First-principles data

rhombohedral BaTiO3 (space group R3m), Ru substituting for Ti, 1 in 9 / r2SCAN / substitutional energy 7.1 eV
Sr2Pt4GaAl3 (space group C222), La substituting for Sr, 1 in 6 / PBEsol / substitutional energy -0.6 eV
ordered Ga$_{0.25}$Al$_{0.75}$Sb (space group Amm2), As-for-Sb substitution (AsSb) (next to 4 Al), substitution level 1/16 / PBEsol / substitutional energy -0.5 eV
Au2BrI (space group Cmme), Zn substituting for Au (6-fold site), 1 in 16 / rVV10 (remark: doubtful) / substitutional energy 0.1 eV
beta-Sr$_2$SiO$_4$ (space group P2$_1$/c), Rh-for-Sr substitution (RhSr) (17-fold site), substitution level 1/8 / BLYP (remark: doubtful: it includes the strain energy of another functional's geometry) / substitutional energy 8.1 eV
Al$_3$In$_3$As$_4$Sb$_2$ (space group P2), Mg-for-In substitution (MgIn) (next to 2 As and 2 Sb), substitution level 1/6 / PET-MAD-S 1.6 (machine-learned potential) / substitutional energy -0.1 eV
Ga$_6$As$_5$Sb (space group Pmm2), Sn-for-As substitution (SnAs) (site 2 of 3), substitution level 1/20 / HSE06 (remark: doubtful: it includes the strain energy of another functional's geometry) / substitutional energy 2.0 eV
Ti2Pt9Ge (space group P4/mmm), Ni substituting for Pt (site 1 of 4), 1 in 18 / PBEsol / substitutional energy 0.1 eV
GaAgPt$_2$ (space group P4/mmm), Al-for-Ga substitution (AlGa), substitution level 1/8 / SOGGA (remark: doubtful: it includes the strain energy of another functional's geometry) / substitutional energy -0.9 eV
ZrTe (space group P-6m2), Sr substituting for Zr, 1 in 18 / PET-OMAD-S (machine-learned potential) / substitutional energy 0.1 eV
SnZnCu$_2$S$_4$ (space group I-4), Se-for-Zn substitution (SeZn), substitution level 1/4 / PBEsol / substitutional energy 3.1 eV
Ti$_3$ZrHf$_2$N$_6$ (space group P3m1), Ta-for-Hf substitution (TaHf) (site 2 of 2), substitution level 1/8 / PBEsol / substitutional energy 0.9 eV